DFT results

crystal; space group; system; method; result
SrMgCuAs2; P3m1; -; RPBE; volume 24.1 Å³/atom
TaLiO₃; R3; R3 order with 61% unlike pairs; PBE; energy relative to the R3c order 128.4 meV/atom
H₃OF; -; freestanding sheet; rSCAN; calculated band gap 7.95 eV
Al₂Nb₃Ti₃C₄; P3̄m1; +1.5% biaxial strain in the (10-10) plane; PBE; volume 13.5 Å³/atom
WTe2; -; sheet; r2SCAN; ionization potential 4.82 eV
NbMoAl6; Cmmm; -; MACE-MPA-0 (machine-learned potential); formation energy -0.36 eV/atom
CdZn4S5; P3m1; -1% biaxial strain in the (0001) plane; PBE; electron effective mass 0.21 m_e
ordered Cd₀.₇₅Zn₀.₂₅Se; Pmc2₁; -; r2SCAN; formation energy -0.77 eV/atom